First-principles data

| crystal | symmetry | experimental value | functional | result |
|---|---|---|---|---|
| thortveitite-type indium digermanate | - | - | r2SCAN | mass per unit volume 5.66 g/cm3; signed distance to the hull of all other phases (positive above) -5 meV atom⁻¹; cohesive energy of the solid 4.79 eV atom⁻¹ |
| As10 B1 Be2 Ga5 Si2 | I4̄ | - | r2SCAN | mass per unit volume 4.87 g/cm3; signed distance to the hull of all other phases (positive above) 43 meV atom⁻¹; cohesive energy of the solid 3.62 eV atom⁻¹ |
| hafnium molybdenum boride (HfMoB₂) | Amm2 | - | r2SCAN | mass per unit volume 10.78 g/cm3; signed distance to the hull of all other phases (positive above) 42 meV atom⁻¹; cohesive energy of the solid 6.86 eV atom⁻¹; Fermi-level density of states 0.12 per eV per atom |
| Cd1 Hg4 O16 Pb1 Sn3 Zn3 | P2 | - | r2SCAN | mass per unit volume 8.42 g/cm3; cohesive energy of the solid 3.53 eV atom⁻¹ |
| Cd1 Hg3 O16 Pb1 Sn3 Zn4 | P1 | - | r2SCAN | mass per unit volume 8.05 g/cm3; signed distance to the hull of all other phases (positive above) 36 meV atom⁻¹; cohesive energy of the solid 3.66 eV atom⁻¹ |
| manganese iron silicide (Mn₂Fe₃Si) | P4mm | - | r2SCAN | mass per unit volume 7.05 g/cm3; signed distance to the hull of all other phases (positive above) 62 meV atom⁻¹; cohesive energy of the solid 4.31 eV atom⁻¹; Fermi-level density of states 0.52 per eV per atom |
| antiperovskite Ca3SnO | Pm-3m | - | r2SCAN | mass per unit volume 3.79 g/cm3; signed distance to the hull of all other phases (positive above) -60 meV atom⁻¹; cohesive energy of the solid 4.28 eV atom⁻¹ |
| Mg2 S2 Se1 Zn1 | Cmc2₁ | - | r2SCAN | mass per unit volume 3.13 g/cm3; signed distance to the hull of all other phases (positive above) 36 meV atom⁻¹; cohesive energy of the solid 3.59 eV atom⁻¹ |
| YCu₄Ga intermetallic | Cmmm | - | r2SCAN | mass per unit volume 7.63 g/cm3; signed distance to the hull of all other phases (positive above) -10 meV atom⁻¹; cohesive energy of the solid 4.08 eV atom⁻¹; Fermi-level density of states 0.43 per eV per atom |
| L21 Pd₂HfIn | - | - | r2SCAN | mass per unit volume 11.99 g/cm3; signed distance to the hull of all other phases (positive above) -26 meV atom⁻¹; cohesive energy of the solid 4.97 eV atom⁻¹; Fermi-level density of states 0.55 per eV per atom |
| tantalum nitride (Ta₃N) | C2/c | - | r2SCAN | mass per unit volume 15.66 g/cm3; signed distance to the hull of all other phases (positive above) 5 meV atom⁻¹; cohesive energy of the solid 7.94 eV atom⁻¹; Fermi-level density of states 0.33 per eV per atom |
| Cd2In3Sn3O12 | R3 | - | r2SCAN | mass per unit volume 7.16 g/cm3; signed distance to the hull of all other phases (positive above) 50 meV atom⁻¹; cohesive energy of the solid 4.34 eV atom⁻¹; Fermi-level density of states 0.05 per eV per atom |
| Cd1 Ge1 In3 N5 | C222₁ | - | r2SCAN | mass per unit volume 6.84 g/cm3; signed distance to the hull of all other phases (positive above) 37 meV atom⁻¹; cohesive energy of the solid 3.68 eV atom⁻¹ |
| CsScHf3Zr8N16 | R-3m | - | r2SCAN | mass per unit volume 5.76 g/cm3; signed distance to the hull of all other phases (positive above) 48 meV atom⁻¹; cohesive energy of the solid 6.76 eV atom⁻¹ |
| D023 HfAl3 | I4/mmm | density 6.31 g/cm³ (X-ray) | revTPSS | mass per unit volume 6.42 g/cm3; Fermi-level density of states 0.29 per eV per atom |
| yttrium uranium carbide (YU₂C₃) | I4/mmm | - | r2SCAN | mass per unit volume 10.44 g/cm3; signed distance to the hull of all other phases (positive above) 45 meV atom⁻¹; cohesive energy of the solid 6.65 eV atom⁻¹; Fermi-level density of states 0.65 per eV per atom |
| L12 Cu₃Al | Pm3̄m | - | r2SCAN | mass per unit volume 7.48 g/cm3; signed distance to the hull of all other phases (positive above) 11 meV atom⁻¹; cohesive energy of the solid 4.01 eV atom⁻¹; Fermi-level density of states 0.28 per eV per atom |
| Hf₅Zr₄ intermetallic | P6₃/mcm | - | r2SCAN | mass per unit volume 10.31 g/cm3; signed distance to the hull of all other phases (positive above) 33 meV atom⁻¹; cohesive energy of the solid 6.05 eV atom⁻¹; Fermi-level density of states 0.72 per eV per atom |
| ruthenium beryllium silicide (Ru₄Be₃Si) | P4/mmm | - | r2SCAN | mass per unit volume 8.59 g/cm3; signed distance to the hull of all other phases (positive above) 102 meV atom⁻¹; cohesive energy of the solid 5.51 eV atom⁻¹; Fermi-level density of states 0.78 per eV per atom |
| strontium tantalum oxide (Sr₃Ta₄O₁₂) | Im3̄ | - | r2SCAN | mass per unit volume 7.68 g/cm3; signed distance to the hull of all other phases (positive above) 26 meV atom⁻¹; cohesive energy of the solid 6.98 eV atom⁻¹; Fermi-level density of states 0.18 per eV per atom |
| ThTa₃Ni₂ intermetallic | P6/mmm | - | r2SCAN | mass per unit volume 13.02 g/cm3; signed distance to the hull of all other phases (positive above) 312 meV atom⁻¹; cohesive energy of the solid 6.47 eV atom⁻¹; Fermi-level density of states 1.08 per eV per atom |
| eta-carbide-type Ti₄Co₂O | - | - | r2SCAN | mass per unit volume 6.11 g/cm3; signed distance to the hull of all other phases (positive above) 22 meV atom⁻¹; cohesive energy of the solid 5.50 eV atom⁻¹; Fermi-level density of states 0.73 per eV per atom |
| F1 N3 Ta2 | C2/m | - | r2SCAN | mass per unit volume 8.55 g/cm3; signed distance to the hull of all other phases (positive above) 58 meV atom⁻¹; cohesive energy of the solid 6.85 eV atom⁻¹ |
| lutetium niobium gallium carbide (Lu₂Nb₄Ga₃C₃) | Cmcm | - | r2SCAN | mass per unit volume 8.62 g/cm3; signed distance to the hull of all other phases (positive above) -3 meV atom⁻¹; cohesive energy of the solid 6.16 eV atom⁻¹; Fermi-level density of states 0.53 per eV per atom |
| beryllium indium fluoride (BeIn₆F₈) | F4̄3m | - | r²SCAN+rVV10 | mass per unit volume 4.60 g/cm3; cohesive energy of the solid 3.94 eV atom⁻¹ |
| SrSc₆Bi₃ intermetallic | P4mm | - | r2SCAN | mass per unit volume 5.77 g/cm3; signed distance to the hull of all other phases (positive above) 165 meV atom⁻¹; cohesive energy of the solid 3.76 eV atom⁻¹; Fermi-level density of states 0.58 per eV per atom |
| W2NiC3 | R3m | - | r2SCAN | mass per unit volume 13.19 g/cm3; cohesive energy of the solid 7.02 eV atom⁻¹; Fermi-level density of states 0.156 per eV per atom |
| Be2 F17 H4 Li2 Lu3 N1 Na1 | R3 | - | r2SCAN | mass per unit volume 4.88 g/cm3; cohesive energy of the solid 5.01 eV atom⁻¹ |
| hexagonal tungsten monocarbide | - | density 15630 kg/m³ (hexagonal), cohesive energy 376 kcal/mol | r2SCAN | mass per unit volume 15.61 g/cm3; signed distance to the hull of all other phases (positive above) -172 meV atom⁻¹; cohesive energy of the solid 7.97 eV atom⁻¹; Fermi-level density of states 0.14 per eV per atom |
| NiZnAl₂ intermetallic | Pnma | - | r2SCAN | mass per unit volume 5.21 g/cm3; signed distance to the hull of all other phases (positive above) 79 meV atom⁻¹; cohesive energy of the solid 3.65 eV atom⁻¹; Fermi-level density of states 0.22 per eV per atom |
| Be1 Ca1 F17 H4 Li3 Lu3 N1 | R3 | - | r2SCAN | mass per unit volume 4.82 g/cm3; signed distance to the hull of all other phases (positive above) 83 meV atom⁻¹; cohesive energy of the solid 5.05 eV atom⁻¹ |
| yttrium boride (YB₃) | Amm2 | - | r2SCAN | mass per unit volume 4.58 g/cm3; cohesive energy of the solid 6.27 eV atom⁻¹; Fermi-level density of states 0.183 per eV per atom |